- orthorhombic Mo2O11P2 (Fmm2), temperature: 300: r²SCAN+U average κL at room temperature without isotope scattering (r2SCAN+U, phonon BTE) 2.01 W/(m K), four-phonon contribution to the total scattering rate of heat-carrying phonons at room temperature (BTE, r2SCAN+U) 27.6 %, Λ50 (r2SCAN+U phonon BTE, 300 K) 2.3 nm
- hexagonal Cu6Rb4O5 (P-62c), temperature: 300: r²SCAN+U average κL at room temperature without isotope scattering (r2SCAN+U, phonon BTE) 0.46 W/(m K), four-phonon contribution to the total scattering rate of heat-carrying phonons at room temperature (BTE, r2SCAN+U) 28.7 %, Λ50 (r2SCAN+U phonon BTE, 300 K) 2.7 nm, a-axis lattice thermal conductivity κ_lat at room temperature (r2SCAN+U, phonon BTE) 0.37 W/(m K), r2SCAN+U phonon thermal conductivity in the b direction at room temperature from the Boltzmann transport equation 0.37 W/(m K)
- 3R-AlCuO2, temperature: 300: r²SCAN+U average κL at room temperature without isotope scattering (r2SCAN+U, phonon BTE) 61.36 W/(m K), four-phonon contribution to the total scattering rate of heat-carrying phonons at room temperature (BTE, r2SCAN+U) 10.3 %, Λ50 (r2SCAN+U phonon BTE, 300 K) 69.1 nm
- orthorhombic CaNi2V2O18P4 (Pmc21): r²SCAN+U (remark: without scattering by spins) average κL at room temperature without isotope scattering (r2SCAN+U, phonon BTE) 1.96 W/(m K)
- rhombohedral NiMg4O5 (R-3m), temperature: 300: r²SCAN+U (remark: without scattering by spins) average κL at room temperature without isotope scattering (r2SCAN+U, phonon BTE) 21.56 W/(m K)